First-principles data

| Crystal | Space group | System | Functional | Remark | Result |
|---|---|---|---|---|---|
| GaPt2Sc2 | Immm | (100) surface, film thickness 6.3 Å | r2SCAN | - | density of states within about 0.2 eV of the Fermi energy 0.692 states/eV per atom |
| CoGe4Pt | R-3m | (11-20) surface, film thickness 4.1 Å | HSE06 | - | density of states within about 0.2 eV of the Fermi energy 0.346 states/eV per atom |
| GaMnNiPd | I-4m2 | (100) surface, film thickness 9.5 Å | LDA | - | density of states within about 0.2 eV of the Fermi energy 0.612 states/eV per atom; spin polarization ratio near the Fermi energy -26.42 %; largest local spin magnetic moment μ_spin 3.882 μ_B |
| Hf2Te6V | C2/m | - | rVV10 | - | density of states within about 0.2 eV of the Fermi energy 0.553 states/eV per atom; spin polarization ratio near the Fermi energy 61.04 %; largest local spin magnetic moment μ_spin 1.655 μ_B |
| Sr3PdCu | P21/m | (010) surface, 8.3 Å film | r²SCAN+rVV10 | - | density of states within about 0.2 eV of the Fermi energy 0.581 states/eV per atom |
| AuCaInMg | - | (110) slab, thickness t ≈ 12 Å (ordered-cell indices), Zn substitution at the outermost In sites | optB88-vdW | doubtful | density of states within about 0.2 eV of the Fermi energy 0.585 states/eV per atom |
| Ge2MgSrZn | I-4m2 | - | HSE06 | - | density of states within about 0.2 eV of the Fermi energy 0.196 states/eV per atom |
| CoPt2Ni3 | Cm | (010) surface, 7.9 Å film | r²SCAN+rVV10 | - | density of states within about 0.2 eV of the Fermi energy 0.807 states/eV per atom; spin polarization ratio near the Fermi energy -67.54 %; largest local spin magnetic moment μ_spin 2.205 μ_B |
| Cu2S4V | P-42m | nanosheet, 2 layers thick | r²SCAN+D3(BJ) | - | density of states within about 0.2 eV of the Fermi energy 0.813 states/eV per atom |
| Al6NbW | C2/m | - | r2SCAN | - | density of states within about 0.2 eV of the Fermi energy 0.393 states/eV per atom |
| CrRh8 | I4/mmm | (100) surface, film thickness 8.0 Å | r2SCAN | - | density of states within about 0.2 eV of the Fermi energy 1.170 states/eV per atom |
| CoSc3Zn2 | P4/mmm | (110) surface, film thickness 6.8 Å | BEEF-vdW | - | density of states within about 0.2 eV of the Fermi energy 0.985 states/eV per atom; largest local spin magnetic moment μ_spin 0.001 μ_B |